Calculated properties

At the r2SCAN+rVV10 level, HfSeTa (P4/nmm, tetragonal) shows a bulk modulus B0 of 79 GPa.